Simulation summary

| Compound | Case | Method | Remark | C_Q(¹⁷O) [MHz] |
|---|---|---|---|---|
| amorphous phase of In-Ga-Zn-O with 2:1:1 cation stoichiometry | O atom (bonded to 3 In and 1 Zn; 3.22 Å from the defect) at an O vacancy (charge 0; the missing O was bonded to 1 In and 2 Ga; nearest metals Ga at 1.6 Å, Ga at 1.6 Å, In at 2.1 Å, Zn at 3.2 Å and In at 3.2 Å) | LAK on r2SCAN geometries | such values missed their lab check; a learned potential made the glass | 2.46 |